Simulation summary

1. Ba3Al4O9 (#2), 600 K: r²SCAN frequency below which heat is carried in 100 nm grains (50%) 46 cm-1, frequency below which heat is carried in 100 nm grains (90%) 369 cm-1
2. Ca3SbN (#221), 600 K: r²SCAN frequency below which heat is carried in 100 nm grains (50%) 110 cm-1, frequency below which heat is carried in 100 nm grains (90%) 301 cm-1
3. aluminium monoselenide (#187), 300 K: r2SCAN+rVV10 frequency below which heat is carried in 100 nm grains (50%) 84 cm-1, frequency below which heat is carried in 100 nm grains (90%) 121 cm-1
4. Mg2P2Se6 (#12), 600 K: r2SCAN+rVV10 frequency below which heat is carried in 100 nm grains (50%) 48 cm-1, frequency below which heat is carried in 100 nm grains (90%) 95 cm-1
5. MgZnV4O10 (Amm2), at 600 K: r2SCAN+U frequency below which heat is carried in 100 nm grains (50%) 92 cm-1, frequency below which heat is carried in 100 nm grains (90%) 631 cm-1
6. BaMoSbO6 (#149), 600 K: r2SCAN+U frequency below which heat is carried in 100 nm grains (50%) 59 cm-1, frequency below which heat is carried in 100 nm grains (90%) 283 cm-1
7. CaCr2O4 (Pnma), at 300 K: r2SCAN+U frequency below which heat is carried in 100 nm grains (50%) 154 cm-1, frequency below which heat is carried in 100 nm grains (90%) 287 cm-1
8. trimagnesium diphosphide (#137), 300 K: r²SCAN frequency below which heat is carried in 100 nm grains (50%) 70 cm-1, frequency below which heat is carried in 100 nm grains (90%) 203 cm-1
9. In6IrO12 (#148), 300 K: r²SCAN frequency below which heat is carried in 100 nm grains (50%) 60 cm-1, frequency below which heat is carried in 100 nm grains (90%) 213 cm-1
10. CsCr(CO3)2 (#148), 600 K: r2SCAN+U frequency below which heat is carried in 100 nm grains (50%) 90 cm-1, frequency below which heat is carried in 100 nm grains (90%) 264 cm-1
11. K2Ca3Si3O10 (#15), 300 K: r²SCAN frequency below which heat is carried in 100 nm grains (50%) 84 cm-1, frequency below which heat is carried in 100 nm grains (90%) 451 cm-1
12. SrSnSi3O9 (#188), 600 K: r²SCAN frequency below which heat is carried in 100 nm grains (50%) 70 cm-1, frequency below which heat is carried in 100 nm grains (90%) 356 cm-1
13. Y2RuO6 (#14), 300 K: r²SCAN frequency below which heat is carried in 100 nm grains (50%) 60 cm-1, frequency below which heat is carried in 100 nm grains (90%) 209 cm-1
14. ZnPdPt2O6 (#65), 300 K: r²SCAN frequency below which heat is carried in 100 nm grains (50%) 118 cm-1, frequency below which heat is carried in 100 nm grains (90%) 367 cm-1
15. Sr5Cr2N6 (#15), 600 K: r²SCAN frequency below which heat is carried in 100 nm grains (50%) 72 cm-1, frequency below which heat is carried in 100 nm grains (90%) 302 cm-1
16. Ca2PI (#166), 600 K: r2SCAN+rVV10 frequency below which heat is carried in 100 nm grains (50%) 72 cm-1, frequency below which heat is carried in 100 nm grains (90%) 241 cm-1